First-principles data

compound  symmetry  case  theory  result
Pb5SnTe6  C2/m  +2.25% biaxial strain in the (100) plane  rev-vdW-DF2  lowest optical phonon frequency at Γ (imaginary shown as negative) -38.61 cm^-1
Ga4BP4Sb  R3m  -  HSE06  calculated energy gap 0.0 eV